Compound	Case	Theory	Shortest bond from adsorbate C to surface Rh [Å]	Shortest bond from adsorbate O to surface Rh [Å]	C-H bond length within the adsorbate [Å]	C-O bond length within the adsorbate [Å]	O-H bond length within the adsorbate [Å]
CH2OH adsorbed on Rh(111) precovered with 1.9 (EtCp) per nm²	1.57 nm² cell	rev-vdW-DF2	2.06	2.33	1.10	1.46	0.99